Simulation summary

formula & space group & case & theory & remark & result \\
\hline
pristine Co(0001) & - & bis(dimethylamino)dimethylsilane adsorbed, 10 Pa gas pressure, 0.84 nm² cell & transition-state theory on rev-vdW-DF2//r²SCAN+rVV10 & this method missed its lab check on desorption; crowded by its periodic images & common logarithm of the fraction of sites occupied by the intact molecule at equilibrium at 250 °C, disregarding reactions -6.2 \\
asymmetric 8.2° tilt grain boundary about [0001], (1 -2 1 0)/(3 -8 5 0) in hcp Ru & - & - & DFT (PBEsol) & not checked against measurements; a lower structure may exist & EGB 1.54 J m⁻² \\
H-occupied O vacancy in amorphous Ga-Zn oxide with Ga:Zn = 5:1 & - & H bound to a pair of Ga atoms at distances of 1.67 and 1.86 Å, q = -1, no O closer to H than the one at 2.45 Å & DFT (r2SCAN) & a learned potential made the glass; this method's wavenumbers just missed their lab check & largest harmonic wavenumber of the hydrogen vibrations 1558 1/cm; net Bader charge of H -0.46 e \\
gas-phase dissociative electron attachment e⁻ + SnEtCl2 → SnCl2 + C2H5⁻ & - & - & B2GP-PLYP-D3(BJ)//ωB97X-D3(BJ) & not checked against measurements & thermochemical threshold Eth(0 K) 1.15 eV \\
zinc-blende BP & F-43m, cubic & Ta replacing B & DD-RSH-CAM & a charge may not be stable; unreliable, as a larger cell changes the relaxation energy greatly & average phonon energy for electron capture in charge state +1 26 meV \\
Ga vacancy near the interface of coherently strained Al0.5Ga0.5N on GaN(0001) & - & 6.0-Å depth in Al0.5Ga0.5N relative to interface 2, where Al0.5Ga0.5N meets the (000-1) N-face of GaN, 4 bonds to N & DFT (r2SCAN) & one site in one model; one charge is only metastable; a broken-symmetry spin state; the same calculation in HSE06 missed its lab check & (+1/0) charge transition level above the VBM of GaN -0.20 eV \\
reaction SiH3N(CH3)2* → SiH2N(CH3)2* + H* on Co/Si-terminated CoSi(100) precovered with 1.3 iPr-amd per nm² & - & 1.56 nm² cell, iPr-amd: N,N'-diisopropylacetamidinate & RPBE//rev-vdW-DF2 & - & TS energy vs. gas-phase reactant 0.75 eV \\
vacuum-separated Hf0.5Zr0.5O2 (001) slab containing 6 cation planes and constructed from the non-centrosymmetric orthorhombic structure (space group Pca2_1) & - & polar c axis, alternating Hf and Zr planes, 1×2 supercell, 3 OH⁻ adsorbed on the positive surface and 3 H⁺ on the negative surface per 53 Å² cell & r²SCAN+rVV10 & not checked against measurements; sensitive to the arrangement of H; the k-mesh can miss a band edge & ionisation potential at the positive polar surface 7.12 eV; ionization energy of the negative polar surface 6.46 eV; P+ surface electron affinity 2.82 eV; EA of the negatively polarized surface 2.16 eV; theoretical bandgap energy (counting any surface states) 4.3 eV \\
amorphous InGaZnO4 quenched at 270 K/ps & - & O atom (of a hydroxyl; neighbours Ga at 1.86 Å (which has 4 O); H at 0.974 Å; 0.97 Å from the defect) at interstitial H (charge -1; as a hydroxyl; nearest metals Ga at 2.2 Å, Ga at 2.3 Å, Ga at 2.6 Å, Zn at 2.7 Å and Ga at 2.8 Å) & LAK ΔSCF on r²SCAN geometries & a learned potential made the glass; metals trap two of the electrons, and in HSE06 such forms are almost never as stable as charge +1; includes a lasting rearrangement of the glass; without the cell's charged background, about 0.2 eV higher per unit of positive charge & O 1s chemical shift in binding energy, referenced to the average of all O sites in the defect-free film 1.18 eV \\
O on an inner site of N in free-standing monolayer MoSi2N4 & - & - & rev-vdW-DF2 & a shallow level, mostly set by the cell's size; depends on the cell's size; such values missed their lab check & (+1/0) donor level above the valence band 1.37 eV; (+1/0) donor level below the conduction band 0.40 eV; Fermi-level position of the +1/0 charge-state transition, with the vacuum level as zero -4.21 eV \\
polar Pca2₁ phase of Hf0.5Zr0.5O2 with 6.25 cat.% Al and compensating vacancies on 1.56% of O sites & - & σ = 0, Hf15Zr15Al2O63 SQS (one configuration), monodomain, direction 1 = longest axis, direction 3 = +P defined from the fluorite structure & DFT (LDA) & not checked against measurements & stress-form piezoelectric constant (e33) -1.49 C/m2; stress-form piezoelectric constant (e31) -1.29 C/m2; stress-form piezoelectric constant (e32) -1.56 C/m2; stress-form piezoelectric constant (e15) -0.26 C/m2; stress-form piezoelectric constant (e24) 0.96 C/m2 \\
Al3Sc & Pm-3m & Ti on Al's site at the antiphase boundary on (111), with a shift of 1/2[1-10] & DFT (r2SCAN) & not checked against measurements & ΔE_seg (site adjacent to the fault plane, nearest position, negative = segregation favored) -0.039 eV; ΔE_seg (most favorable site near the fault, negative = segregation favored) -1.107 eV; Δγ per 1% of sites (dilute random solution estimate) -11.5 mJ/m² \\
gaseous SiMe3(GeH3) & - & - & PBE0-D3(BJ) & - & dipole moment μ 1.51 D; energy of the highest occupied molecular orbital -7.45 eV; theoretical HOMO/LUMO gap, ΔEH-L 7.11 eV; zero-point vibrational energy (ZPVE) 351.8 kJ mol⁻¹; absolute entropy at 298 K (standard state) 403 J/(mol K); harmonic wavenumber of the most intense infrared absorption 2117 1/cm \\
isolated neutral Fe–W atom pair & - & in the lowest electronic state located & scalar-relativistic r²SCAN & - & gap from the lowest to the next electron configuration found with the atoms 0.3 Å apart 0.01 eV; gap from the lowest to the next electron configuration found with the atoms 0.4 Å apart 0.22 eV; gap from the lowest to the next electron configuration found with the atoms 0.45 Å apart 0.32 eV; gap from the lowest to the next electron configuration found with the atoms 0.5 Å apart 0.35 eV; gap from the lowest to the next electron configuration found with the atoms 0.6 Å apart 0.04 eV; gap from the lowest to the next electron configuration found with the atoms 0.7 Å apart 0.38 eV \\
perovskite-phase SrTiO3 with Hf occupying 1 of the Ti sites in 4 formula units & - & biaxially strained (110) film, ε = 0%, space group P1, pseudo-cubic frame with a ≤ b & DFT (LDA) & not checked against measurements; for one orientation of the dopants; the cell is polar, so this may be a frozen ferroelectric's response; omits the quantum motion that keeps real SrTiO3 non-polar; includes local shifts around the defects & formal-charge ionic polarization 9.3 μC/cm² \\
polar orthorhombic (Pca21) Hf0.5Zr0.5O2 with Ge on 9.38% of the cation sites & - & stress-free, one quasi-random Zr15Hf14Ge3O64 cell, uniform polarization reversal through the tetragonal structure & DFT (PBEsol) & not checked against measurements & energy barrier to polarisation reversal, ΔEb 23.8 meV per formula unit; E_reversed − E_initial (dopants fixed in place) 16.3 meV per formula unit; c-axis spontaneous polarization, half the polarization change on switching 41.7 μC/cm² \\